| Compound | Symmetry | Theory | Longitudinal wave velocity of the polycrystalline aggregate [km/s] | Transverse acoustic velocity v_T in polycrystalline form [km/s] | Elastic-constant Debye temperature T_D [K] |
|---|---|---|---|---|---|
| YTiB4 | Pmmm | PBEsol | 9.629 | 6.170 | 933.2 |
| Ti8CN | Fm-3m | PBEsol | 7.568 | 4.125 | 564.1 |